First-principles data

We ran r2SCAN+rVV10 on Tl2GeCl4 in Aea2 and found that its formation energy per atom is -1.10 eV per atom.

We ran r2SCAN+rVV10 on K2MnAsCl in No. 129 and found that its formation energy per atom is -1.31 eV per atom.

We ran r2SCAN on Hf2BiS in No. 187 and found that its formation energy per atom is -0.75 eV per atom.

We ran r2SCAN on Ba3B6O11F2 in P21 and found that its formation energy per atom is -3.04 eV per atom.

When ZnNiF6 in R-3 is calculated with r2SCAN+U, the formation energy per atom is -1.96 eV per atom.

When brookite (TiO2) is calculated with r2SCAN, the formation energy per atom is -3.32 eV per atom. In the lab, it shows a formation enthalpy of -941.8 kJ/mol (brookite, 298 K).

We ran PBE on CoBe12 in No. 139 and found that its formation energy per atom is -0.04 eV per atom.

We ran r2SCAN on Zn2Ti3O8 in No. 166 and found that its formation energy per atom is -2.73 eV per atom.

We ran HSE06 on matlockite-type BiOCl and found that its formation energy per atom is -1.23 eV per atom. Experiment gives it a formation enthalpy of -366.9 kJ/mol (tetragonal, 298 K).

We ran r2SCAN on Lu2Rh3Ge in No. 166 and found that its formation energy per atom is -0.95 eV per atom.

We ran r2SCAN on SrPd3Zn2 in P6/mmm and found that its formation energy per atom is -0.65 eV per atom.

We ran r2SCAN on Li2GeO3 in Cmc21 and found that its formation energy per atom is -2.12 eV per atom.